DFT results

At the r²SCAN level, recoil-free γ-ray resonance absorption by iridium-193 in cubic FeRh₆Ir (space group #225) shows an Ir isomer shift δ (vs. Ir metal) of 0.90 mm/s.

At the r²SCAN level, recoil-free γ-ray resonance absorption by iridium-193 in monoclinic WRh₄Ir₂ (space group #12) shows an Ir isomer shift δ (vs. Ir metal) of 0.75 mm/s.

At the r²SCAN level, the 193Ir Mössbauer spectrum of SrIrGeSi2 (space group I4mm) shows an Ir isomer shift δ (vs. Ir metal) of 0.64 mm/s.

According to r²SCAN, recoil-free γ-ray resonance absorption by iridium-193 in orthorhombic BaIrGa₄ (space group #51) has an Ir isomer shift δ (vs. Ir metal) of 0.20 mm/s.

At the r²SCAN+rVV10 level, the 193Ir Mössbauer spectrum of C17H19IrOS (space group P-1) shows an Ir isomer shift δ (vs. Ir metal) of -0.62 mm/s.

At the r²SCAN level, recoil-free γ-ray resonance absorption by iridium-193 in monoclinic FeNi₄Ir₂ (space group #12) shows an Ir isomer shift δ (vs. Ir metal) of 0.65 mm/s.

According to r²SCAN, recoil-free γ-ray resonance absorption by iridium-193 in hexagonal Nb₂Fe₃Ir (space group #194) has an Ir isomer shift δ (vs. Ir metal) of 1.82 mm/s.

According to r²SCAN, the 193Ir Mössbauer spectrum of Ca3IrIn (space group Fmmm) has an Ir isomer shift δ (vs. Ir metal) of 1.67 mm/s.

According to r²SCAN, recoil-free γ-ray resonance absorption by iridium-193 in orthorhombic Mg₅RhIr₂ (space group #55) has an Ir isomer shift δ (vs. Ir metal) of -0.42 mm/s.

At the r²SCAN level, recoil-free γ-ray resonance absorption by iridium-193 in tetragonal Ca₂Ni₄IrSb₃ (space group #115) shows an Ir isomer shift δ (vs. Ir metal) of 0.32 mm/s.

According to r²SCAN, recoil-free γ-ray resonance absorption by iridium-193 in monoclinic Ca₃Ir₂B (space group #15) has an Ir isomer shift δ (vs. Ir metal) of 2.15 mm/s.

According to r²SCAN, recoil-free γ-ray resonance absorption by iridium-193 in tetragonal NiIr₄ZnGa₂ (space group #123) has an Ir isomer shift δ (vs. Ir metal) of -1.03 mm/s.

According to r²SCAN, recoil-free γ-ray resonance absorption by iridium-193 in tetragonal CoIr₄Ga₃ (space group #139) has an Ir isomer shift δ (vs. Ir metal) of -1.05 mm/s.

According to r²SCAN, recoil-free γ-ray resonance absorption by iridium-193 in tetragonal TaFeIr₂ (space group #123) has an Ir isomer shift δ (vs. Ir metal) of 0.84 mm/s.

According to r²SCAN, recoil-free γ-ray resonance absorption by iridium-193 in trigonal CaAgIrF₆ (space group #163) has an Ir isomer shift δ (vs. Ir metal) of -3.11 mm/s.

At the r²SCAN level, the 193Ir Mössbauer spectrum of Hf6IrSn2 (space group P-62m) shows an Ir isomer shift δ (vs. Ir metal) of 2.54 mm/s.